Task: estimate the r2SCAN on r2SCAN+rVV10 geometries result for a surface Hf atom (bonded to 4 O and 2 F, and to S of the adsorbate; 1.0 Å below the adsorbate-free surface's top heavy atom) beside intact adsorbed H2S on HfO2(001) (monoclinic, fluorinated, bridging F: 7.6 nm⁻²) (at a coverage of 0.95/nm²) (remark: one of several forms of this termination; the surface is metastable, as it has a lower form).
Answer: Bader charge of Hf (ground state) 2.62 e and Bader charge of Hf (with the core hole, counting its charge) 2.76 e